DFT results

Cu3AsS4 (space group P-43m), +1% uniaxial strain along [110] by WC → density of electronic states g(E) within roughly 0.2 eV on either side of the Fermi level 0.350 states/eV per atom
AlPd$_{2}$Nb (space group P4/mmm), under 8 GPa by v2-sregTM → density of electronic states g(E) within roughly 0.2 eV on either side of the Fermi level 0.568 states/eV per atom, Fermi-surface average of v$_{F}$ 4.801 10⁵ m/s
YScAg4 (space group C2/m), +0.5% biaxial strain in the (010) plane by optB86b-vdW → density of electronic states g(E) within roughly 0.2 eV on either side of the Fermi level 0.428 states/eV per atom
WSi (space group P213) by DFT-PBEsol → density of electronic states g(E) within roughly 0.2 eV on either side of the Fermi level 0.578 states/eV per atom
InAu$_{2}$Cu (space group P4/mmm) by vdW-DF-C09 → density of electronic states g(E) within roughly 0.2 eV on either side of the Fermi level 0.281 states/eV per atom, Fermi-surface average of v$_{F}$ 12.11 10⁵ m/s
Sc3Pd2Ni (space group P4/mmm) by DFT (LDA) → density of electronic states g(E) within roughly 0.2 eV on either side of the Fermi level 0.626 states/eV per atom
Al$_{4}$RhNbTi$_{2}$ (space group Pmmm) by LAK → density of electronic states g(E) within roughly 0.2 eV on either side of the Fermi level 0.632 states/eV per atom
LiHf4InC2 (space group P-6m2) by DFT-PBEsol → density of electronic states g(E) within roughly 0.2 eV on either side of the Fermi level 0.519 states/eV per atom, VRH shear modulus G 52.69 GPa, aggregate Young's modulus Y (VRH) 132.1 GPa, elastic tensor component C$_{11}$ 252.2 GPa, elastic tensor component C$_{12}$ 60.59 GPa, elastic tensor component C$_{13}$ 23.53 GPa
VBa$_{2}$SbO$_{6}$ (space group Fm$\bar{3}$m) by SCAN (remark: doubtful: the run may have ended in a false, metastable or unconverged electronic or spin state) → density of electronic states g(E) within roughly 0.2 eV on either side of the Fermi level 0.548 states/eV per atom
MoV$_{2}$Si (space group Ama2) by DFT-r2SCAN (remark: doubtful: the average over energy may be far from the value at the Fermi level itself, and can even change the other way) → density of electronic states g(E) within roughly 0.2 eV on either side of the Fermi level 0.698 states/eV per atom
Ti$_{5}$WN$_{3}$ (space group P3m1) by vdW-DF2 → density of electronic states g(E) within roughly 0.2 eV on either side of the Fermi level 0.870 states/eV per atom
CaCd3O4 (space group Pm-3m) by DFT-PBEsol → density of electronic states g(E) within roughly 0.2 eV on either side of the Fermi level 0.103 states/eV per atom
CdPt$_{2}$Sr$_{2}$ (space group Immm) by OFR2 → density of electronic states g(E) within roughly 0.2 eV on either side of the Fermi level 0.437 states/eV per atom
InLa$_{2}$CaN (space group P4/mmm), using the SrLa$_{2}$InN cell parameters by DFT-PBEsol → density of electronic states g(E) within roughly 0.2 eV on either side of the Fermi level 0.514 states/eV per atom, ρ × λ (directional average) 31.13 10⁻¹⁶ Ω m², ρλ figure of merit for basal-plane transport 30.29 10⁻¹⁶ Ω m², c-axis resistivity scaling figure of merit (ρ$_{0λ}$) 32.94 10⁻¹⁶ Ω m²
Cu$_{2}$AgTi (space group I4/mmm), using the TiRhCu$_{2}$ cell parameters by DFT (LDA) → density of electronic states g(E) within roughly 0.2 eV on either side of the Fermi level 0.806 states/eV per atom, Fermi-surface average of v$_{F}$ 2.543 10⁵ m/s
TiVSiC$_{3}$ (space group P3m1), under 6 GPa by DFT (LDA) → density of electronic states g(E) within roughly 0.2 eV on either side of the Fermi level 0.431 states/eV per atom